Relaxed structures from a DFT study of these cases:
- an O vacancy with added 2 Cl near the interface of SiO2 on Si(001) (model 2)
- an O vacancy near the interface of SiO2 on Si(001) (model 2)

They can include metastable forms and reference structures, such as a clean host or a free molecule. Learned potentials proposed many of the starting structures, and made any amorphous part.

A periodic cell (Cl2H6O83Si167, charge -1, net moment 1 μB), relaxed in r2SCAN:
258
Lattice="12.1738 0 0 0 12.1738 0 0.0833 -0.0539 29.9199" pbc="T T T"
H 12.139 8.218 0.058
Si 9.082 6.959 0.177
Si 7.02 10.753 0.547
O 7.87 7.943 0.649
Si 4.127 5.265 0.673
Si 0.949 0.412 0.793
O 8.626 5.579 0.892
H 3.528 1.249 1.128
Si 10.065 3.018 1.068
O 3.894 6.821 1.055
Si 11.175 7.77 1.079
O 2.06 11.434 1.135
Si 4.915 1.773 1.224
Si 0.027 4.103 1.228
Si 10.918 11.649 1.239
Si 7.334 8.848 1.934
O 3.011 9.125 1.875
Si 6.155 0.07 2.216
Si 8.75 4.61 2.213
Si 1.149 2.341 2.284
Si 4.752 3.776 2.371
Si 3.563 7.675 2.411
Si 9.935 1.162 2.462
Si 12.07 6.088 2.455
Si 11.007 9.67 2.459
Si 2.529 10.584 2.453
Si 6.758 4.302 3.522
Si 5.609 8.028 3.505
Si 7.946 0.684 3.624
Si 9.044 9.209 3.614
Si 4.362 11.524 3.618
Si 2.967 3.028 3.675
Si 1.815 6.705 3.695
Si 10.283 5.485 3.805
Si 0.65 10.245 3.824
Si 11.658 1.83 3.861
Si 6.152 6.155 4.886
Si 3.693 1.196 4.974
Si 7.33 2.507 4.974
Si 2.415 4.871 5.041
Si 9.661 7.376 5.038
Si 4.963 9.746 5.015
Si 8.506 11.02 5.009
Si 10.988 3.683 5.141
Si 0.064 12.132 5.126
Si 1.246 8.458 5.168
Si 5.51 1.866 6.339
Si 4.317 5.513 6.3
Si 1.909 0.599 6.416
Si 9.128 3.07 6.415
Si 7.877 6.739 6.398
Si 11.523 7.918 6.431
Si 3.13 9.13 6.404
Si 6.723 10.403 6.41
Si 10.345 11.573 6.398
Si 0.635 4.31 6.467
Si 6.117 0.064 7.747
Si 4.922 3.698 7.706
Si 3.713 7.306 7.744
Si 9.75 1.233 7.754
Si 1.274 2.45 7.757
Si 8.523 4.911 7.761
Si 12.166 6.122 7.814
Si 7.305 8.57 7.765
Si 10.956 9.764 7.771
Si 2.513 10.961 7.775
Si 7.935 0.652 9.126
Si 11.597 1.844 9.092
Si 3.111 3.076 9.09
Si 6.715 4.295 9.135
Si 1.865 6.751 9.111
Si 5.499 7.949 9.136
Si 9.128 9.171 9.123
Si 0.639 10.378 9.095
Si 4.319 11.618 9.136
Si 10.336 5.507 9.152
Si 2.508 4.906 10.43
Si 0.059 0.036 10.464
Si 3.706 1.269 10.5
Si 7.334 2.466 10.507
Si 10.955 3.649 10.468
Si 6.132 6.137 10.497
Si 9.741 7.364 10.487
Si 1.235 8.576 10.481
Si 4.909 9.789 10.49
Si 8.546 11.009 10.481
Si 0.664 4.271 11.722
Si 4.304 5.528 11.84
Si 11.557 7.983 11.839
Si 3.053 9.228 11.829
Si 10.397 11.628 11.808
Si 1.879 0.627 11.856
Si 5.518 1.868 11.894
Si 9.149 3.073 11.894
Si 7.943 6.772 11.879
Si 6.738 10.393 11.853
Si 12.177 6.062 13.046
Si 1.278 2.503 13.13
Si 3.653 7.39 13.136
Si 6.067 -0.007 13.243
Si 9.772 1.215 13.233
Si 4.972 3.741 13.242
Si 8.568 4.952 13.23
Si 10.996 9.852 13.211
Si 7.381 8.62 13.253
Si 2.454 10.993 13.293
Si 1.75 6.803 14.374
Si 11.655 1.897 14.509
Si 3.098 3.107 14.502
Si 10.449 5.489 14.53
Si 5.461 8.053 14.478
Si 7.913 0.528 14.571
Si 9.245 9.201 14.634
Si 6.793 4.381 14.659
Si 0.619 10.377 14.666
Si 4.275 11.56 14.702
Si 2.444 5.023 15.683
Si 10.516 7.518 15.723
Si 0.059 0.142 15.945
Si 3.689 1.328 15.929
Si 7.462 2.432 15.852
Si 6.118 6.34 15.886
Si 0.9 8.37 15.927
Si 10.958 3.626 15.957
Si 4.766 9.647 16.1
Si 8.501 10.953 16.107
O 7.364 7.132 16.699
Si 4.018 6.15 17.012
Si 10.182 0.152 17.132
Si 5.57 2.112 17.142
Si 0.687 4.367 17.088
Si 3.026 8.322 17.228
Si 1.879 0.799 17.342
Si 9.352 2.373 17.284
Si 8.894 6.932 17.257
Si 6.631 10.156 17.53
O 5.35 3.592 17.787
Cl 8.702 5.027 17.985
H 2.299 11.78 18.123
O 5.895 1.177 18.429
Cl 0.208 5.942 18.41
Si 1.62 2.842 18.56
Si 4.282 4.496 18.604
O 9.242 7.651 18.657
O 8.98 2.544 18.909
O 2.929 8.617 18.854
O 10.45 9.931 18.887
O 3.049 3.511 19.015
Si 5.963 11.847 18.991
Si 10.686 11.503 19.221
Si 6.835 8.91 19.638
O 4.502 11.525 19.635
O 6.358 7.333 19.668
Si 9.729 8.751 19.711
O 12.212 11.762 19.753
O 0.71 2.796 19.905
O 4.986 5.023 19.961
O 7.079 11.84 20.165
O 8.3 9.157 20.379
Si 8.961 2.904 20.494
Si 2.899 8.361 20.452
H 5.872 9.562 20.543
O 9.731 11.875 20.482
Si 5.404 6.428 20.635
O 10.834 8.312 20.779
O 2.355 0.077 20.941
O 4.025 7.267 20.927
O 1.39 7.957 20.887
O 10.494 3.057 20.963
O 8.148 4.232 20.982
Si 3.676 11.302 20.996
Si 8.294 0.081 21.131
O 3.237 9.762 21.178
Si 0.761 12.085 21.173
O 8.282 1.689 21.316
Si 12.032 2.719 21.265
Si 12.119 7.789 21.601
O 11.821 6.214 21.737
O 0.102 1.226 21.843
O 6.301 5.949 21.914
O 0.561 10.861 22.185
O 4.623 11.678 22.25
Si 7.264 4.684 22.279
O 0.317 3.76 22.403
H 8.134 11.615 22.431
O 6.401 3.397 22.764
Si 12.068 5.21 22.959
O 12.102 8.545 23.049
O 8.208 5.107 23.541
Si 12.146 10.11 23.471
Si 4.577 -0.041 23.793
O 4.881 1.536 23.842
O 1.127 5.819 23.788
O 10.667 10.711 23.762
O 10.79 5.227 23.935
Si 6.045 2.604 24.124
O 3.099 11.803 24.364
Si 9.408 4.732 24.567
O 9.553 3.125 24.73
O 5.685 11.383 24.685
O 7.311 1.822 24.788
O 0.937 10.345 24.764
O 8.185 10.582 24.796
O 3.225 5.168 25.045
O 5.582 6.328 24.973
O 6.273 8.859 24.963
Si 9.705 11.054 25.016
O 9.633 0.494 25.224
O 5.48 3.702 25.162
Si 1.648 5.399 25.237
Si 8.806 1.876 25.424
Si 6.706 10.359 25.376
Si 2.323 10.877 25.429
Si 4.733 5.069 25.532
O 0.953 3.979 25.649
Si 6.021 7.579 25.897
O 3.26 9.637 25.881
O 9.185 5.443 26.017
O 1.312 6.621 26.247
O 10.315 10.145 26.206
O 2.884 2.395 26.58
O 7.372 7.233 26.712
O 0.417 1.554 26.828
Si 1.361 2.895 26.792
O 2.054 11.696 26.793
O 8.725 2.199 27.005
O 4.845 7.894 26.963
O 6.674 10.502 27.007
O 4.723 5.163 27.147
H 3.614 2.655 27.152
Si 8.285 6.01 27.243
Si 3.712 8.985 27.303
O 12.015 8.498 27.512
Si 0.874 0.209 27.647
Si 1.091 7.431 27.632
Si 11.107 9.859 27.574
O 7.313 4.804 27.747
O 11.961 11.208 27.863
O 2.419 8.298 27.989
O 5.436 2.917 28.086
O 1.161 3.681 28.173
Si 5.782 4.507 28.163
O 5.515 0.294 28.259
O 4.394 10.075 28.301
Si 5.825 10.863 28.369
O 9.272 0.147 28.489
Si 8.866 1.715 28.526
O 9.164 6.588 28.485
O 0.903 6.272 28.762
O 9.971 9.775 28.752
Si 5.864 1.673 29.048
O 1.303 0.707 29.132
O 7.458 1.823 29.307
Si 1.321 4.784 29.323
O 9.88 2.651 29.372
O 5.517 5.13 29.621
Si 9.38 11.091 29.582
O 2.899 4.745 29.755

A periodic cell (Cl2H6O83Si167, charge -1, net moment 1 μB), relaxed in r2SCAN:
258
Lattice="12.1738 0 0 0 12.1738 0 0.0833 -0.0539 29.9199" pbc="T T T"
H 12.108 8.2 0.048
Si 9.065 6.954 0.2
Si 7.014 10.754 0.545
Si 4.115 5.257 0.676
O 7.854 7.944 0.652
Si 0.948 0.406 0.773
O 8.595 5.578 0.911
H 3.521 1.243 1.114
Si 10.059 3.015 1.062
O 3.876 6.812 1.056
Si 11.16 7.761 1.088
O 2.053 11.425 1.129
Si 4.908 1.766 1.218
Si 0.022 4.099 1.213
Si 10.914 11.645 1.223
Si 7.32 8.848 1.938
O 3.001 9.116 1.874
Si 6.146 0.064 2.216
Si 8.738 4.596 2.219
Si 1.142 2.333 2.272
Si 4.741 3.764 2.373
Si 3.55 7.666 2.412
Si 2.519 10.576 2.45
Si 9.927 1.154 2.453
Si 12.061 6.075 2.454
Si 10.998 9.669 2.454
Si 6.747 4.283 3.529
Si 5.596 8.012 3.505
Si 7.939 0.673 3.627
Si 9.037 9.201 3.613
Si 4.354 11.51 3.619
Si 2.957 3.01 3.675
Si 1.805 6.69 3.695
Si 10.275 5.468 3.807
Si 0.643 10.232 3.822
Si 11.652 1.815 3.853
Si 6.14 6.138 4.891
Si 3.683 1.178 4.979
Si 7.314 2.49 4.985
Si 2.405 4.855 5.04
Si 9.654 7.36 5.037
Si 4.948 9.724 5.016
Si 8.5 11.005 5.013
Si 10.978 3.664 5.141
Si 0.059 12.117 5.125
Si 1.232 8.441 5.167
Si 4.304 5.497 6.306
Si 1.903 0.572 6.424
Si 5.491 1.85 6.355
Si 9.119 3.047 6.419
Si 7.871 6.718 6.399
Si 11.513 7.896 6.434
Si 3.116 9.101 6.407
Si 6.713 10.374 6.405
Si 10.345 11.552 6.401
Si 0.626 4.291 6.467
Si 6.101 0.028 7.738
Si 4.894 3.686 7.726
Si 9.746 1.209 7.756
Si 1.267 2.429 7.753
Si 8.515 4.889 7.763
Si 12.157 6.1 7.817
Si 3.698 7.28 7.757
Si 7.298 8.545 7.769
Si 10.949 9.74 7.778
Si 2.5 10.924 7.782
Si 7.926 0.597 9.108
Si 11.599 1.825 9.09
Si 3.074 3.067 9.119
Si 6.706 4.27 9.138
Si 1.847 6.724 9.128
Si 5.493 7.922 9.144
Si 9.125 9.138 9.133
Si 0.629 10.344 9.113
Si 4.314 11.574 9.136
Si 10.33 5.48 9.157
Si 0.055 0.017 10.461
Si 3.687 1.23 10.479
Si 7.312 2.402 10.469
Si 10.95 3.622 10.471
Si 2.436 4.89 10.487
Si 6.122 6.111 10.51
Si 9.737 7.331 10.502
Si 1.228 8.54 10.509
Si 4.926 9.758 10.514
Si 8.544 10.974 10.493
Si 9.133 2.978 11.832
Si 0.575 4.286 11.83
Si 4.281 5.488 11.835
Si 3.06 9.202 11.84
Si 10.4 11.609 11.804
Si 1.871 0.615 11.85
Si 5.507 1.79 11.856
Si 7.947 6.728 11.898
Si 11.541 7.959 11.875
Si 6.768 10.335 11.898
Si 8.501 4.81 13.142
Si 3.661 7.354 13.136
Si 9.768 1.181 13.242
Si 1.246 2.464 13.16
Si 4.918 3.642 13.18
Si 12.04 6.081 13.206
Si 11.042 9.859 13.207
Si 7.457 8.57 13.321
Si 2.489 10.998 13.287
Si 6.081 12.132 13.259
Si 1.758 6.744 14.383
Si 11.646 1.817 14.546
Si 3.096 3.035 14.498
Si 5.49 7.99 14.487
Si 7.909 0.549 14.59
Si 6.725 4.255 14.562
Si 10.232 5.29 14.609
Si 9.353 9.287 14.705
Si 0.668 10.395 14.661
Si 4.295 11.533 14.723
Si 2.525 4.974 15.666
Si 6.184 6.2 15.789
Si 7.449 2.434 15.886
Si 1.035 8.39 15.887
Si 12.205 0.089 16.017
Si 3.691 1.288 15.969
Si 10.977 3.537 15.997
Si 4.795 9.594 16.087
Si 8.499 10.995 16.111
Si 9.282 6.48 16.413
O 7.65 6.757 16.407
Si 10.771 8.233 16.377
Si 0.749 4.355 17.037
Si 4.113 6.055 17.044
Si 5.588 2.03 17.195
Si 10.162 0.103 17.257
Si 9.346 2.384 17.341
Si 3.102 8.256 17.265
Si 1.868 0.771 17.381
Si 6.706 10.026 17.467
O 10.731 9.087 17.796
O 5.352 3.434 17.992
Cl 9.465 5.421 18.181
H 2.305 11.762 18.168
O 6.007 0.972 18.351
Cl 0.542 5.995 18.352
Si 1.565 2.834 18.562
Si 4.267 4.408 18.699
O 8.953 2.759 18.91
O 2.96 8.592 18.876
Si 6.116 11.68 19.003
O 2.981 3.481 19.087
O 8.804 8.073 19.343
Si 7.219 8.473 19.26
Si 10.22 8.845 19.308
O 6.344 7.089 19.372
Si 10.607 11.73 19.48
O 4.668 11.371 19.68
O 0.521 2.869 19.813
O 12.207 11.842 19.81
O 9.981 10.303 19.925
O 4.901 4.969 20.082
O 7.279 11.761 20.138
O 11.386 8.204 20.186
Si 8.896 3.037 20.508
Si 3.022 8.355 20.479
H 6.878 9.224 20.494
O 9.811 0.466 20.557
Si 5.475 6.397 20.572
O 2.452 0.11 20.852
O 4.238 7.381 20.915
O 8.187 4.418 20.997
O 1.639 7.751 21.038
Si 3.745 11.295 20.993
Si 8.289 0.35 21.137
O 10.401 3.065 21.102
Si 0.862 0.009 21.173
O 7.945 1.927 21.227
O 3.232 9.783 21.193
Si 11.979 2.785 21.258
Si 0.084 7.766 21.458
O 11.734 6.275 21.743
O 0.24 1.339 21.842
O 6.387 6.08 21.878
O 0.682 10.996 22.221
O 0.315 3.85 22.349
Si 7.303 4.806 22.31
O 4.663 11.69 22.258
H 8.232 11.879 22.447
O 6.394 3.55 22.798
O 12.021 8.661 22.803
Si 12.053 5.276 22.952
Si 12.169 10.162 23.397
O 8.235 5.198 23.586
O 10.702 10.775 23.73
Si 4.599 -0.005 23.795
O 4.911 1.575 23.796
O 1.128 5.878 23.765
O 10.816 5.264 23.975
Si 6.048 2.67 24.109
O 3.115 11.828 24.35
Si 9.43 4.774 24.598
O 9.564 3.163 24.732
O 0.969 10.277 24.703
O 5.704 11.424 24.698
O 7.323 1.88 24.75
O 8.203 10.609 24.763
O 3.229 5.224 25.025
O 5.607 6.338 24.977
O 6.293 8.884 24.954
Si 9.724 11.088 24.985
O 9.634 0.528 25.202
O 5.451 3.71 25.187
Si 1.649 5.434 25.212
Si 8.808 1.911 25.411
Si 6.729 10.385 25.367
Si 2.327 10.871 25.386
Si 4.729 5.097 25.536
O 0.973 4 25.612
Si 6.043 7.602 25.889
O 3.285 9.652 25.852
O 9.212 5.457 26.058
O 1.299 6.641 26.235
O 10.333 10.167 26.166
O 2.886 2.405 26.567
O 7.393 7.259 26.706
O 2.019 11.687 26.743
O 0.423 1.576 26.81
Si 1.366 2.919 26.766
O 4.862 7.913 26.95
O 8.714 2.212 26.995
O 6.703 10.519 26.998
H 3.62 2.677 27.131
O 4.702 5.186 27.152
Si 8.283 6.028 27.259
Si 3.725 9.004 27.28
O 12.02 8.524 27.503
Si 0.869 0.222 27.622
Si 1.094 7.453 27.621
Si 11.102 9.88 27.551
O 7.292 4.827 27.738
O 11.939 11.238 27.848
O 2.428 8.32 27.961
O 5.42 2.932 28.083
O 1.155 3.713 28.14
O 5.531 0.309 28.242
Si 5.765 4.523 28.162
O 4.404 10.097 28.274
Si 5.839 10.878 28.355
O 9.246 0.156 28.482
Si 8.856 1.728 28.518
O 9.154 6.591 28.508
O 9.956 9.788 28.716
O 0.919 6.296 28.756
Si 5.858 1.687 29.041
O 1.314 0.699 29.11
O 7.45 1.857 29.301
Si 1.318 4.798 29.308
O 9.879 2.652 29.363
O 5.508 5.133 29.626
Si 9.37 11.094 29.567
O 2.892 4.737 29.75

A periodic cell (Cl2H6O83Si167, charge -2), relaxed in r2SCAN:
258
Lattice="12.1738 0 0 0 12.1738 0 0.0833 -0.0539 29.9199" pbc="T T T"
H 12.067 8.185 0.047
Si 9.048 6.969 0.24
Si 7.005 10.772 0.522
O 7.829 7.966 0.645
Si 4.064 5.24 0.685
Si 0.917 0.42 0.813
O 8.552 5.59 0.925
H 3.505 1.245 1.054
Si 10.049 3.032 1.083
O 3.773 6.787 1.052
Si 11.138 7.764 1.111
O 2.02 11.424 1.126
Si 4.887 1.771 1.211
Si 0.008 4.113 1.237
Si 10.891 11.652 1.232
Si 7.288 8.863 1.937
O 2.952 9.099 1.861
Si 6.12 0.059 2.205
Si 8.71 4.595 2.228
Si 1.119 2.335 2.294
Si 4.703 3.755 2.38
Si 3.502 7.654 2.414
Si 2.487 10.563 2.443
Si 9.897 1.161 2.455
Si 12.033 6.077 2.477
Si 10.964 9.674 2.457
Si 6.718 4.263 3.522
Si 5.565 7.995 3.478
Si 7.912 0.656 3.617
Si 9.001 9.185 3.606
Si 4.327 11.491 3.601
Si 2.936 2.985 3.688
Si 1.775 6.672 3.715
Si 10.24 5.457 3.812
Si 0.615 10.217 3.819
Si 11.62 1.806 3.861
Si 6.096 6.116 4.863
Si 3.657 1.146 4.971
Si 7.283 2.467 4.969
Si 2.369 4.823 5.046
Si 9.623 7.348 5.029
Si 4.914 9.698 4.991
Si 8.468 10.988 4.998
Si 10.941 3.651 5.142
Si 0.028 12.097 5.117
Si 1.191 8.425 5.169
Si 5.468 1.806 6.341
Si 4.27 5.458 6.295
Si 1.871 0.539 6.41
Si 9.087 3.011 6.407
Si 7.833 6.682 6.371
Si 11.478 7.863 6.436
Si 3.085 9.072 6.391
Si 6.681 10.341 6.381
Si 10.318 11.514 6.388
Si 0.592 4.246 6.476
Si 9.726 1.171 7.736
Si 4.854 3.635 7.706
Si 8.482 4.852 7.74
Si 3.658 7.238 7.734
Si 7.259 8.508 7.74
Si 6.07 12.153 7.731
Si 1.232 2.371 7.757
Si 12.129 6.065 7.808
Si 10.922 9.704 7.77
Si 2.453 10.89 7.758
Si 7.917 0.538 9.076
Si 11.568 1.743 9.098
Si 3.05 2.997 9.107
Si 6.667 4.218 9.098
Si 10.304 5.421 9.132
Si 1.821 6.677 9.114
Si 5.451 7.885 9.108
Si 9.091 9.078 9.099
Si 0.604 10.293 9.105
Si 4.259 11.527 9.107
Si 7.285 2.348 10.409
Si 10.935 3.564 10.447
Si 2.432 4.832 10.445
Si 3.636 1.153 10.483
Si 6.09 6.068 10.45
Si 9.718 7.274 10.467
Si 1.204 8.493 10.503
Si 4.827 9.706 10.469
Si 8.507 10.903 10.456
Si 12.18 12.096 10.492
Si 5.493 1.726 11.803
Si 9.097 2.922 11.773
Si 0.597 4.191 11.785
Si 4.267 5.449 11.789
Si 7.913 6.681 11.832
Si 11.531 7.874 11.847
Si 6.656 10.334 11.789
Si 10.347 11.451 11.83
Si 1.829 0.502 11.882
Si 3.016 9.113 11.877
Si 9.67 1.085 13.145
Si 1.244 2.384 13.146
Si 4.962 3.614 13.076
Si 8.538 4.778 13.084
Si 12.114 6.005 13.131
Si 7.286 8.565 13.15
Si 3.642 7.25 13.169
Si 6.009 12.072 13.235
Si 10.958 9.661 13.282
Si 2.398 10.87 13.354
Si 11.522 1.738 14.403
Si 3.19 2.966 14.399
Si 1.778 6.582 14.443
Si 6.748 4.244 14.477
Si 10.299 5.362 14.499
Si 5.484 7.911 14.483
Si 7.849 0.476 14.561
Si 9.063 9.154 14.593
Si 4.25 11.443 14.736
Si 0.57 10.203 14.765
Si 2.607 4.798 15.7
Si 9.304 7.117 15.722
Si 7.42 2.426 15.779
Si 6.315 6.16 15.774
Si 12.096 0.034 15.919
Si 3.728 1.254 15.926
Si 10.964 3.516 15.852
Si 1.138 8.183 16.035
Si 4.835 9.518 16.094
Si 8.456 10.932 16.113
O 7.825 6.644 16.384
Si 0.93 3.532 16.799
Si 1.634 1.254 16.98
Si 4.245 5.963 17.035
Si 11.191 7.491 17.062
Si 10.092 0.171 17.216
Si 5.629 1.996 17.165
Si 9.318 2.497 17.198
Si 3.227 8.165 17.319
Si 6.713 9.951 17.518
O 5.449 3.304 18.129
O 6.21 0.86 18.169
O 11.067 8.705 18.154
Cl 10.914 5.775 18.274
H 1.75 0.919 18.421
O 9.018 3.204 18.682
Si 4.398 4.374 18.733
Si 1.5 3.949 18.944
O 3.066 8.595 18.917
Si 6.079 11.656 18.984
O 3.059 3.491 19.086
Si 7.26 8.431 19.317
Cl 1.644 5.95 19.406
O 8.819 7.907 19.399
Si 10.441 11.729 19.436
O 6.27 7.134 19.458
Si 10.173 8.791 19.496
O 9.682 10.308 19.605
O 4.561 11.583 19.571
O 12.02 11.701 19.863
O 0.587 3.232 20.047
O 4.957 4.964 20.139
O 7.112 11.752 20.242
Si 8.852 3.231 20.292
Si 3.047 8.44 20.533
H 7.006 9.224 20.544
O 9.67 0.398 20.587
O 2.31 0.076 20.746
O 7.804 2.083 20.747
Si 5.426 6.419 20.657
O 11.116 8.534 20.756
Si 3.698 11.42 20.922
O 10.309 3.029 20.971
O 8.219 4.576 20.959
O 4.146 7.345 21.028
Si 0.741 -0.015 21.142
Si 8.12 0.531 21.061
O 1.567 8.134 21.111
O 3.438 9.857 21.188
Si 11.865 2.859 21.324
O 0.142 1.364 21.739
Si 0.085 7.941 21.71
O 11.839 6.387 21.841
O 6.361 6.117 21.955
O 4.554 11.944 22.184
Si 7.354 4.878 22.31
O 0.673 11.034 22.281
H 7.996 0.23 22.49
O 12.183 3.841 22.554
O 6.54 3.552 22.79
Si 12.03 5.358 23.057
O 12.161 8.699 23.151
Si 12.201 10.274 23.532
O 8.298 5.284 23.57
Si 4.6 0.108 23.756
O 4.973 1.672 23.841
O 1.207 5.84 23.774
O 10.706 10.863 23.753
Si 6.141 2.733 24.129
O 10.831 5.496 24.118
O 3.145 11.967 24.397
Si 9.448 4.883 24.642
O 5.711 11.435 24.555
O 9.616 3.268 24.743
O 7.398 1.93 24.778
O 0.962 10.53 24.837
O 8.214 10.737 24.764
O 6.361 8.931 24.946
O 3.291 5.228 25.038
O 5.644 6.409 24.985
Si 9.74 11.176 25.014
O 9.707 0.616 25.233
O 5.569 3.804 25.186
Si 1.711 5.429 25.235
Si 6.731 10.459 25.323
Si 8.883 2 25.434
Si 2.381 11.023 25.46
O 1.022 4.001 25.615
Si 4.792 5.156 25.553
O 3.302 9.75 25.848
Si 6.067 7.673 25.901
O 9.163 5.517 26.1
O 1.34 6.641 26.243
O 10.335 10.219 26.174
O 2.911 2.487 26.676
O 0.45 1.587 26.811
Si 1.368 2.946 26.807
O 7.378 7.322 26.776
O 4.854 7.987 26.919
O 6.655 10.611 26.946
O 2.142 11.791 26.856
O 8.775 2.294 27.013
O 4.744 5.251 27.164
H 3.618 2.736 27.282
Si 8.268 6.086 27.318
Si 3.722 9.072 27.271
O 12.02 8.531 27.477
Si 11.123 9.904 27.546
Si 1.107 7.475 27.617
Si 0.901 0.26 27.665
O 7.3 4.876 27.808
O 12.004 11.236 27.827
O 2.425 8.374 27.934
O 5.419 2.983 28.098
O 1.041 3.754 28.148
O 5.516 0.367 28.228
Si 5.768 4.57 28.202
O 4.401 10.147 28.282
Si 5.832 10.938 28.341
O 9.249 0.181 28.464
Si 8.876 1.759 28.525
O 9.172 6.632 28.542
O 9.977 9.82 28.707
O 0.943 6.331 28.766
Si 5.862 1.728 29.047
O 1.27 0.761 29.158
O 7.458 1.891 29.281
Si 1.29 4.818 29.322
O 9.903 2.661 29.378
Si 9.368 11.118 29.559
O 2.879 4.698 29.703
O 5.481 5.165 29.662
